First-principles data

Formula, Space group, System, Functional, Remark, Result
ZrN, Fm-3m, "dissolved Cd, rich limits set by the pure elements or spontaneous vacancies, ignoring other compounds", r2SCAN, this method missed its lab check, "equilibrium activation energy of diffusion by Zr vacancies, from its most stable site (Zr-rich) 6.21 eV; equilibrium activation energy of diffusion by N vacancies, from its most stable site (Zr-rich) 5.38 eV; equilibrium activation energy of diffusion by Zr vacancies, from its most stable site (N-rich) 3.99 eV; equilibrium activation energy of diffusion by N vacancies, from its most stable site (N-rich) 12.03 eV"
ZrC, #225, "Hf dissolved, chemical potentials bounded by the elemental phases or spontaneous vacancy formation, competing compounds not considered", PBEsol on r²SCAN geometries, the same calculation in r2SCAN missed its lab check; this route is in doubt, "equilibrium activation energy of diffusion by Zr vacancies, from its most stable site (Zr-rich) 12.37 eV; equilibrium activation energy of diffusion by Zr vacancies, from its most stable site (C-rich) 11.41 eV"